First-principles data

Calculations on Ti_Y in Pt₉Y₂Sb (No. 123) (1 in 4) with AM05 yield a density of states N(E) averaged over approximately E_F ± 0.4 eV of 0.474 states/eV per atom.